## Zn2STe (space group P3m1), +2% uniaxial strain along [11-20]
GW (G0W0@HSE06) results
theoretical direct band gap: 1.691 eV

## Cl6 Cs2 Ti1 (space group Fm-3m)
DD-r2SCANH results
theoretical direct band gap: 5.153 eV